We ran r2SCAN on HfNbNi₂ in R3m and found that its D_calc is 11.01 g/cc, its E_hull (compound itself excluded from the hull) is 69 meV/atom, its E_coh per atom is 5.83 eV atom⁻¹ and its DOS at EF is 0.87 per eV per atom.
We ran HSE06 on Sr₂MnRuO₆ in P2/c and found that its D_calc is 6.12 g/cc.
We ran r²SCAN+U+rVV10 on CuCrF7 in C2/m and found that its D_calc is 3.96 g/cc.
We ran r2SCAN on Ag₂PtZrO₅ in C2/m and found that its D_calc is 8.17 g/cc, its E_hull (compound itself excluded from the hull) is 79 meV/atom and its E_coh per atom is 4.91 eV atom⁻¹.
When Mn₃VTe₄ in P6₃/mmc is calculated with r²SCAN+rVV10, the D_calc is 6.34 g/cc, the E_hull (compound itself excluded from the hull) is 16 meV/atom and the E_coh per atom is 3.72 eV atom⁻¹.
We ran r2SCAN on LaV₃SiBi in R-3m and found that its D_calc is 6.93 g/cc, its E_hull (compound itself excluded from the hull) is 371 meV/atom, its E_coh per atom is 4.56 eV atom⁻¹ and its DOS at EF is 0.69 per eV per atom.
When SrCoRh in P4/nmm is calculated with r2SCAN, the D_calc is 6.22 g/cc, the E_hull (compound itself excluded from the hull) is 140 meV/atom, the E_coh per atom is 4.01 eV atom⁻¹ and the DOS at EF is 0.39 per eV per atom.
We ran r2SCAN on Ba₂AgTaO₅ in R3 and found that its D_calc is 6.83 g/cc, its E_hull (compound itself excluded from the hull) is 42 meV/atom and its E_coh per atom is 5.92 eV atom⁻¹.
We ran r²SCAN+rVV10 on W₂Au₃P₅ in Pmn2₁ and found that its D_calc is 11.73 g/cc, its E_hull (compound itself excluded from the hull) is 101 meV/atom, its E_coh per atom is 4.77 eV atom⁻¹ and its DOS at EF is 0.24 per eV per atom.
We ran r2SCAN on Ca3ZrO5 in P3 and found that its D_calc is 3.91 g/cc, its E_hull (compound itself excluded from the hull) is 90 meV/atom and its E_coh per atom is 6.25 eV atom⁻¹.
We ran r2SCAN on V₅Mn₂Zn₃ in P4/mmm and found that its D_calc is 6.73 g/cc, its E_hull (compound itself excluded from the hull) is 99 meV/atom, its E_coh per atom is 3.47 eV atom⁻¹ and its DOS at EF is 0.62 per eV per atom.
When TiIr₂O₆ in P2₁/c is calculated with r2SCAN, the D_calc is 9.29 g/cc, the E_hull (compound itself excluded from the hull) is 12 meV/atom, the E_coh per atom is 5.73 eV atom⁻¹ and the DOS at EF is 0.33 per eV per atom.
When BiSnF₅ in P2₁/c is calculated with r²SCAN+rVV10, the D_calc is 6.69 g/cc, the E_hull (compound itself excluded from the hull) is 17 meV/atom and the E_coh per atom is 4.05 eV atom⁻¹.
We ran r²SCAN+rVV10 on Ag₂TiSnO₆ in P-1 and found that its D_calc is 6.44 g/cc, its E_hull (compound itself excluded from the hull) is 30 meV/atom, its E_coh per atom is 4.83 eV atom⁻¹ and its DOS at EF is 0.19 per eV per atom.
When SrC₂ in P2 is calculated with r2SCAN, the D_calc is 3.62 g/cc, the E_hull (compound itself excluded from the hull) is 60 meV/atom and the E_coh per atom is 5.76 eV atom⁻¹. In the lab, SrC2 (tetragonal, I4/mmm) shows a density of 3.2 g/cm³.
When Mo₉Ge in P2₁/m is calculated with PBEsol, the D_calc is 10.24 g/cc and the DOS at EF is 0.48 per eV per atom.